Calculated properties

1. ThBi2 (P4/nmm): r2SCAN+rVV10 charge-current spin polarization Pj (majority spin positive) 0.00 %, root mean square Fermi velocity 8.30 10⁵ m/s, smallest principal plasma frequency 3.00 eV, ρλ product 23.5 10⁻¹⁶ Ω m², ρλ along the best axis 19.2 10⁻¹⁶ Ω m², worst-axis ρλ product 41.9 10⁻¹⁶ Ω m²
2. BaYAlTiO6(111) (Pc): r2SCAN γ_surf 1.22 J/m2
3. CuAl3P2Se2 (P-4m2): HSE06 computed VBM–CBM gap 1.89 eV
4. ZnBe2N2 (P-3m1): HSE06 formation energy -0.67 eV/atom